Task: estimate the r2SCAN+rVV10 result for P42/nmc tetragonal ZrO₂ containing 6.25% tin on the metal sites (0% biaxial strain relative to the polar phase's (111) plane, lowest-energy orientation for this phase, one Zr₃₀Sn₂O₆₄ SQS cell).
Answer: ECN(Sn) 5.4, average bond distance of Sn to its bonded neighbors 2.059 Å, ECN(Zr) 6.5, average bond distance of Zr to its bonded neighbors 2.150 Å, ECN(O) 3.2 and average bond distance of O to its bonded neighbors 2.145 Å